Simulation summary

Calculations on Sn_Ga (next to 3 As and 1 Sb) in In₂GaAs₂Sb (space group No. 1) (1 in 6) with r2SCAN yield a length of lattice vector a of 4.386 angstrom, a b-axis length of 8.657 angstrom, a lattice constant c of 9.711 angstrom, a mean dopant-site bond length (CN = 4) of 2.752 angstrom and a per-atom volume change ΔV/V0 of 1.764 %.
With r2SCAN, we obtain for CdZnGe₂As₄ (space group No. 82) a length of lattice vector a of 5.828 angstrom and a lattice constant c of 11.27 angstrom.
With r2SCAN+rVV10, we obtain for a Ni₆Zn₂N(111) slab (space group No. 225) (8.3 Å film) a density of states within about 0.2 eV of the Fermi energy of 0.515 states/eV per atom.
Calculations on Na5H4F (space group C2/m) with PET-MAD-S 1.6 (machine-learned potential) yield a lowest optical-branch frequency at the BZ center (negative for an imaginary mode) of 123.2 cm-1.
Calculations on CuSiO₃ (space group No. 51) with HSE12s (remark: not the ground state) yield a calculated energy gap between occupied and unoccupied states of 5.323 eV and a largest local spin magnetic moment μ_spin of 0.805 μB.
With vdW-DF, we obtain for a TiWCu(100) slab (space group No. 129) (7.8 Å film) a WF of 3.4 eV.
With HSE06, we obtain for Pb substituting for Bi in NiBi2 (space group Pa-3) (1 in 16) a density of states within about 0.4 eV of the Fermi energy of 0.408 states/eV per atom.
With HSE06, we obtain for the (100) surface of ZrNbGa (space group I4/mmm) (5.7 Å film) (remark: doubtful: it includes the strain energy of another functional's geometry) a surface energy of 2.3 J m-2.
With HSE06, we obtain for stannite Cu2CdSnS4 (space group I-42m) a calculated energy gap between occupied and unoccupied states of 1.106 eV.
With PBEsol, we obtain for Ru_Ir in IrAs₃ (space group No. 204) (1 in 8) a ΔE_sub of 0.7 eV.
With PBEsol, we obtain for Ag substituting for W in WPt2 (space group Immm) (1 in 9) a density of states within about 0.4 eV of the Fermi energy of 0.583 states/eV per atom.
Calculations on the (100) surface of CaWO4 (space group I41/amd) (3.7 Å film) with TASK yield an electron affinity (EA) of 1.7 eV.